Calculated properties

Formula & Symmetry & System & Theory & Mean density of states in a window of roughly ±0.2 eV centred on EF [states/eV per atom] & Average band velocity magnitude at EF [10⁵ m/s] & Strain-induced change in total energy [meV per atom] & Shearing stress (τ) [GPa] \\
\hline
AgZn & P4/mmm & +4.5% shear strain between [110] and [001] & DFT (PBE) & 0.252 & 14.09 & 5.433 & 2.439 \\